Simulation summary

r2SCAN run on TaCoNiPt [Pmmm] finished: g(E_F) = 0.18 per eV per atom
r2SCAN run on FePt12Cu3 intermetallic [P4/mmm, no. 123] finished: g(E_F) = 0.87 per eV per atom
r2SCAN run on Y4Zn5Ge6 [Cmc21] finished: g(E_F) = 0.082 per eV per atom
r2SCAN run on Mg2Co3Zn [R-3m] finished: g(E_F) = 0.53 per eV per atom